Simulation summary

When Zr-doped layered hexagonal AlN with charge-compensating cation vacancies (Zr on 6.25%, vacancies on 2.08% of cation sites), layers held flat (lattice-matched in plane to wurtzite (0001), biaxially strained by -2%, one SQS supercell (Al44Zr3N48)) is calculated with GGA-PBEsol (remark: not checked against measurements), the energy above the wurtzite film is 431.8 meV per formula unit.
When GaN, layered hexagonal, buckling suppressed by constraint, cation-site dopants Mg (16.7%) and Si (16.7%) (lattice-matched in plane to wurtzite (0001), biaxially strained by +2%, one SQS supercell (Ga32Mg8Si8N48)) is calculated with HSE06 on r2SCAN+rVV10 geometries (remark: not checked against measurements), the energy above the wurtzite film is 439.6 meV per formula unit.
When GaN, layered hexagonal, buckling suppressed by constraint, cation-site dopants Zn (16.7%) and Zr (16.7%) (lattice-matched in plane to wurtzite (0001), biaxially strained by -2%, one SQS supercell (Ga32Zn8Zr8N48)) is calculated with LDA (remark: not checked against measurements), the energy above the wurtzite film is 457.5 meV per formula unit.
We ran GGA-PBEsol on layered hexagonal (held flat) Al0.75Sc0.25N with Zr on 6.25% of the cation sites and compensating vacancies on 2.08% of the cation sites (clamped to the wurtzite phase's (0001) plane at +1% biaxial strain, one quasi-random Al32Sc12Zr3N48 cell) (remark: not checked against measurements) and found that its energy above the wurtzite film is 109.9 meV per formula unit.
We ran HSE06 on r2SCAN+rVV10 geometries on AlN, layered hexagonal, buckling suppressed by constraint, cation-site dopants Ca (8.33%) and Ti (8.33%) (lattice-matched in plane to wurtzite (0001), biaxially strained by +2%, one SQS supercell (Al40Ca4Ti4N48)) (remark: not checked against measurements) and found that its energy above the wurtzite film is 231.9 meV per formula unit.
When layered hexagonal (held flat) GaN with Zn on 16.7% of the cation sites and Si on 16.7% of the cation sites (clamped to the wurtzite phase's (0001) plane at +2% biaxial strain, one quasi-random Ga32Zn8Si8N48 cell) is calculated with HSE06 on r2SCAN+rVV10 geometries (remark: not checked against measurements), the energy above the wurtzite film is 487.9 meV per formula unit.
When Hf-doped layered hexagonal AlN with charge-compensating cation vacancies (Hf on 6.25%, vacancies on 2.08% of cation sites), layers held flat (lattice-matched in plane to wurtzite (0001), biaxially strained by -3%, one SQS supercell (Al44Hf3N48)) is calculated with LDA (remark: not checked against measurements), the energy above the wurtzite film is 559.1 meV per formula unit.
When In-doped layered hexagonal GaN (8.33% of cation sites, layers held flat) (lattice-matched in plane to wurtzite (0001), biaxially strained by +2%, one SQS supercell (Ga44In4N48)) is calculated with HSE06 on r2SCAN+rVV10 geometries (remark: not checked against measurements), the energy above the wurtzite film is 476.3 meV per formula unit.
We ran HSE06 on r2SCAN+rVV10 geometries on layered hexagonal (held flat) Al0.75Sc0.25N with O on 6.25% of the anion sites and compensating vacancies on 2.08% of the cation sites (clamped to the wurtzite phase's (0001) plane at +2% biaxial strain, one quasi-random Al35Sc12N45O3 cell) (remark: not checked against measurements) and found that its energy above the wurtzite film is 164.0 meV per formula unit.
When layered hexagonal (held flat) GaN with Lu on 33.3% of the cation sites (clamped to the wurtzite phase's (0001) plane at -2% biaxial strain, one quasi-random Ga32Lu16N48 cell) is calculated with r²SCAN (remark: not checked against measurements), the energy above the wurtzite film is 433.0 meV per formula unit.
When GaN, layered hexagonal, buckling suppressed by constraint, cation-site dopants Zn (8.33%) and Hf (8.33%) (lattice-matched in plane to wurtzite (0001), biaxially strained by -2%, one SQS supercell (Ga40Zn4Hf4N48)) is calculated with r2SCAN+rVV10 (remark: not checked against measurements), the energy above the wurtzite film is 558.0 meV per formula unit.
When layered hexagonal (held flat) GaN with Zn on 8.33% of the cation sites and Ti on 8.33% of the cation sites (clamped to the wurtzite phase's (0001) plane at +2% biaxial strain, one quasi-random Ga40Zn4Ti4N48 cell) is calculated with r²SCAN (remark: not checked against measurements), the energy above the wurtzite film is 374.1 meV per formula unit.
When AlN, layered hexagonal, buckling suppressed by constraint, cation-site dopants Mg (8.33%) and Hf (8.33%) (lattice-matched in plane to wurtzite (0001), biaxially strained by +2%, one SQS supercell (Al40Mg4Hf4N48)) is calculated with HSE06 on r2SCAN+rVV10 geometries (remark: not checked against measurements), the energy above the wurtzite film is 192.6 meV per formula unit.
When layered hexagonal (held flat) GaN with Ca on 8.33% of the cation sites and Si on 8.33% of the cation sites (clamped to the wurtzite phase's (0001) plane at -2% biaxial strain, one quasi-random Ga40Ca4Si4N48 cell) is calculated with r2SCAN+rVV10 (remark: not checked against measurements), the energy above the wurtzite film is 633.2 meV per formula unit.